Task: estimate the rev-vdW-DF2 result for a neutral vacant Zn site (site 2 of 2) in Rh4CuZn3 (I4/mmm) (32-atom cell, from the pure elements) (remark: doubtful: it includes the strain energy of another functional's geometry).
Answer: formation energy 2.64 eV

Task: estimate the HSE06 result for a neutral O vacancy (next to 1 Si and 2 Ti) in HfTi2SiO8 (P2) (24-atom cell).
Answer: calculated widest gap near the Fermi level 2.698 eV, calculated gap between filled and empty levels 0.395 eV, net spin moment of the cell 2 μB and largest spin moment on one atom 1.012 μB

Q: What does r2SCAN give for Sn replacing Si in Ca3SiO (Pm-3m) (1 in 7)?
A: The lattice constant a is 4.714 Å, the mean distance from the doped site to its 12 nearest neighbours is 3.369 Å and the change in volume per atom is 1.140 %.

Task: estimate the HISS result for zirconium disulphide (R-3m).
Answer: electron effective mass 0.59 m_e